Calculated properties

HfZrO$_{4}$ in P-1, No. 2, Ca$_{\mathrm{Zr}}$ center, ordered phase of the alloy / DFT-r2SCAN / Bader charge of the Ca atom (defect charge 0): 1.57 e / Bader charge of the Ca atom (defect charge -2): 1.57 e